When hexagonal NaLiB2C2 in No. 187 (uniaxial ε_[0001] = +3%, ε⊥ = 0) is calculated with CHGNet 0.3.0 (machine-learned potential), the ΔE vs. the undeformed cell is 2.821 meV atom⁻¹ and the applied uniaxial stress (σ > 0 for tension) is 3.810 GPa.
When orthorhombic Sn5Pb3Si2 in No. 44 is calculated with r²SCAN, the longest Si–neighbour distance in the first coordination sphere is 2.729 Å.
We ran LDA on cubic SrSe in No. 221 (using the BaSe cell parameters) and found that its reciprocal of the direction-averaged inverse hole effective mass is 0.365 m₀.
We ran SevenNet-0 (machine-learned potential) on monoclinic Rb2CaZn2S4 in No. 12 and found that its bulk modulus B0 is 27 GPa.